First-principles data

At the DFT-r2SCAN level, the 119Sn Mössbauer spectrum of La2Rh2Sn3 (space group C2/m) shows a mean isomer shift against CaSnO3 or SnO2 of 1.84 mm/s. According to DFT-r2SCAN, the 119Sn Mössbauer spectrum of SrLa7Cu4Sn4O24 (space group Pm) has a mean isomer shift against CaSnO3 or SnO2 of 0.14 mm/s.